First-principles data

Crystal	Symmetry	Case	Method	Result	experimental value
CuHfPd	I4mm, tetragonal	-1% biaxial strain in the (110) plane	WC	D(E) averaged from about 0.2 eV below to about 0.2 eV above EF 0.399 states/eV per atom; mean magnitude of the group velocity on the Fermi surface 4.938 10⁵ m/s	-
CoPtY₂	P4/mmm, tetragonal	-	PBEsol	elastic stiffness c12 57.19 GPa; elastic stiffness c13 86.89 GPa; elastic stiffness c33 173.9 GPa; elastic stiffness c44 39.84 GPa; maximum atom-resolved spin moment 0.736 μ_B; Poisson's ratio (Voigt–Reuss–Hill average) 0.326	-
ordered VAuAl₁.₅Ga₀.₅	Fmmm, orthorhombic	on the lattice of Ti2Au2Al3Ga	r2SCAN	D(E) averaged from about 0.2 eV below to about 0.2 eV above EF 0.457 states/eV per atom	-
Nb6FeSb2	P-62m	-	HISS	D(E) averaged from about 0.2 eV below to about 0.2 eV above EF 0.449 states/eV per atom	-
KLaHf2O6	Amm2	at 7.5 GPa	PBEsol	distance from K to its farthest first-shell neighbor 3.052 Å; dilatation ΔV/V -4.153 %	-
PuRh₃	Pm3̄m, cubic	+3% biaxial strain in the (110) plane, other dimensions held	HSE06	calculated band gap 0.00 eV	unstrained PuRh3 (AuCu3 type, Pm-3m): band gap = 0 eV (metallic, no gap)
AuInSc	P6̄2m, hexagonal	-	HSE06	calculated band gap 0.00 eV	-
Ba₃CdIn₃Sr₃Zn₂	Imm2, orthorhombic	-	HSE06	formation energy per atom -0.33 eV/atom	-
Al₅NbTa₂	I4/mmm, tetragonal	-	r2SCAN	crystal density 7.563 g/cc; average nearest-neighbour interatomic distance 2.783 Å; a-axis length 3.936 Å; c lattice constant 16.71 Å; average Ta-site bond length (12 nearest neighbors) 2.840 Å	-
AgKRbSb	P6̄m2, hexagonal	-	PBEsol	formation energy per atom -0.27 eV/atom	-
AlB₅N₄P₂	R3, rhombohedral	-	MACE-MPA-0 (machine-learned potential)	formation energy per atom -0.52 eV/atom	-
Au₄Ca₅Mg	P4/mmm, tetragonal	+1.2% uniaxial strain along [001]	r2SCAN	average strain perpendicular to the loading direction -0.384 %	-
NbMn8Fe3	P3m1	-	SevenNet-0 (machine-learned potential)	elastic stiffness c44 27.67 GPa; Poisson's ratio (Voigt–Reuss–Hill average) 0.350; longitudinal sound speed in the polycrystalline material 4.419 km s⁻¹; transverse sound velocity vt of the polycrystalline aggregate 2.124 km s⁻¹; θD from elastic constants 313.0 K	-
Br₂CrI	C2, monoclinic	spins ferromagnetic	TASK	maximum atom-resolved spin moment 3.424 μ_B	-
MgSnSeTe	P63mc	on the lattice of CdSnSeTe	r²SCAN+rVV10	average nearest-neighbour interatomic distance 2.761 Å; average Mg-site bond length (3 nearest neighbors) 2.546 Å	-
F₆MgMnRb₂	Fm3̄m, cubic	spins alternating (001) planes	HSE06	maximum atom-resolved spin moment 4.647 μ_B	-
ordered SnS₀.₆₂₅Se₀.₁₂₅Te₀.₂₅	P2/m, monoclinic	-	MACE-MPA-0 (machine-learned potential)	volume per atom 27.4 A^3/atom	-
HfCoPdIn	P-43m	-	PBEsol	formation energy per atom -0.50 eV/atom	-
ordered CrS₁.₅Se₀.₅	P3m1, trigonal	+1% biaxial strain in the (0001) plane	optB88-vdW	strain energy 2.476 meV atom⁻¹; mean in-plane stress σ∥ (positive = tensile) 2.231 GPa	-
zinc-blende ZnSe	F-43m	started as zinc blende	RPA@r²SCAN	formation energy per atom -0.90 eV/atom	formation enthalpy = -159.1 kJ/mol (298 K)
NiSn₂U₂Zn	P6̄m2, hexagonal	+3% biaxial strain in the (0001) plane, other dimensions held	HSE06	D(E) averaged from about 0.2 eV below to about 0.2 eV above EF 0.514 states/eV per atom; spin polarization near EF 32.19 %	-
MgSr	Pm3̄m, cubic	-	TPSS	volume per atom 36.4 A^3/atom	-
Au₄CaIn₂	I4/mmm, tetragonal	-1% biaxial strain in the (100) plane	PBEsol	volume per atom 20.0 A^3/atom	-
MoN	P6₃/mmc, hexagonal	+1.6% uniaxial strain along [1-100]	r²SCAN+SOC	calculated band gap 0.00 eV	unstrained MoN (phase not stated): band gap = 0 eV (a metal, no gap)
O₆Si₂Ti	C2, monoclinic	-	HSEsol	calculated lowest direct bandgap 6.056 eV	-
Ag₄In₃	I4/mmm, tetragonal	-	PBEsol	formation energy per atom -0.03 eV/atom	-
Ba₂MgP₂	Cmc2₁, orthorhombic	-	r2SCAN	hole conductivity effective mass (directional harmonic mean) 0.566 m0	-
ordered Mg₀.₂Hg₀.₄Zn₀.₄Te	R3m, rhombohedral	R3m order with 43% unlike pairs	r2SCAN	volume per atom 32.3 A^3/atom	-
CP₃Ta₈	P422, tetragonal	-	PBEsol	formation energy per atom -0.52 eV/atom	-
ordered Sn₀.₂Si₀.₈	I4₁/amd, tetragonal	-	PBEsol	VRH shear modulus G 48.59 GPa; VRH-averaged elastic modulus E 121.0 GPa; elastic stiffness c11 150.8 GPa; elastic stiffness c12 32.54 GPa; elastic stiffness c13 54.21 GPa	-
Zr3Ge2SiN8	R3m	-	r2SCAN	D(E) averaged from about 0.4 eV below to about 0.4 eV above EF 0.103 states/eV per atom	-
Au4Ge	I4/m	-	PET-OMAD-S (machine-learned potential)	VRH shear modulus G 13.24 GPa; VRH-averaged elastic modulus E 38.46 GPa; elastic stiffness c11 148.7 GPa; elastic stiffness c12 132.2 GPa; elastic stiffness c13 127.4 GPa; elastic stiffness c33 145.3 GPa	-